Task: estimate the r²SCAN result for MgRhAuZn [Pmmm].
Answer: unscreened Drude plasma frequency ħω_p 5.20 eV, lowest bare plasma energy over all polarisations 4.18 eV, negative of the ratio of the real to the imaginary part of the permittivity at 633 nm 0.16, absorptance averaged over the solar spectrum in the opaque limit 40 %, light transmittance τ_v of a 10 nm layer 29 % and width of the hyperbolic frequency range 0.00 eV

Task: estimate the r²SCAN result for LaNi6Al6 [Immm].
Answer: unscreened Drude plasma frequency ħω_p 3.52 eV, lowest bare plasma energy over all polarisations 2.65 eV, energy of the lowest-lying plasmon 15.51 eV, negative of the ratio of the real to the imaginary part of the permittivity at 633 nm 0.26, absorptance averaged over the solar spectrum in the opaque limit 39 % and light transmittance τ_v of a 10 nm layer 30 %

Task: estimate the r²SCAN result for Pd3Te2 [R32].
Answer: unscreened Drude plasma frequency ħω_p 3.73 eV, energy of the lowest-lying plasmon 15.58 eV, negative of the ratio of the real to the imaginary part of the permittivity at 633 nm 0.25, absorptance averaged over the solar spectrum in the opaque limit 41 %, light transmittance τ_v of a 10 nm layer 29 % and width of the hyperbolic frequency range 0.00 eV

Task: estimate the r²SCAN result for Ta3Nb4Pd [Pmmm].
Answer: unscreened Drude plasma frequency ħω_p 5.20 eV, lowest bare plasma energy over all polarisations 4.61 eV, energy of the lowest-lying plasmon 21.18 eV, negative of the ratio of the real to the imaginary part of the permittivity at 633 nm 0.37, absorptance averaged over the solar spectrum in the opaque limit 31 % and light transmittance τ_v of a 10 nm layer 20 %